Simulation summary

Within PBEsol, orthorhombic antipolar ZrO2 (space group No. 61, Pbca) containing lanthanum on 6.25% of its cation sites and charge-balancing oxygen vacancies on 1.56% of its O sites (ε_xx = ε_yy = -2% referred to the polar phase's (001) plane, this phase's own lowest-energy orientation, one SQS realization, Zr30La2O63) (remark: not checked against measurements) is found to have an energy relative to the polar orthorhombic Pca2_1 film of -31.1 meV per formula unit.
monoclinic (P21/c) Hf0.5Zr0.5O2 with Zn on 3.12% of the cation sites and compensating vacancies on 1.56% of the O sites (clamped to the polar phase's (111) plane at -2% biaxial strain, in its own lowest orientation, one quasi-random Zr16Hf15ZnO63 cell) was studied in PBEsol (remark: not checked against measurements; the monoclinic phase is strongly distorted), where its energy relative to the polar orthorhombic Pca2_1 film equals 1.5 meV per formula unit.
Within PBEsol, Pca2₁ ZrO2 with 6.25% Lu on cation sites, compensated by vacancies on 1.56% of O sites (ε_xx = ε_yy = +2% referred to the polar phase's (001) plane, this phase's own lowest-energy orientation, one SQS realization, Zr30Lu2O63) (remark: not checked against measurements) is found to have an energy relative to the polar orthorhombic Pca2_1 film of -13.0 meV per formula unit.
Within HSE06 on r2SCAN+rVV10 geometries, Pca2₁ Hf0.5Zr0.5O2 with 3.12% Sr on cation sites, compensated by vacancies on 1.56% of O sites (ε_xx = ε_yy = 0% referred to the polar phase's (111) plane, this phase's own lowest-energy orientation, one SQS realization, Zr16Hf15SrO63) (remark: not checked against measurements) is found to have an energy relative to the polar orthorhombic Pca2_1 film of 0.0 meV per formula unit.
Within r²SCAN, antipolar HfO2 (Pbca, No. 61) with 3.12% N occupancy of the anion positions and 1.56% of the O positions unoccupied to compensate (coherent with the polar phase's (111) plane at -2% biaxial strain, in its own energetically preferred orientation, Hf32O61N2 simulation cell) (remark: not checked against measurements) is found to have an energy relative to the polar orthorhombic Pca2_1 film of -13.8 meV per formula unit.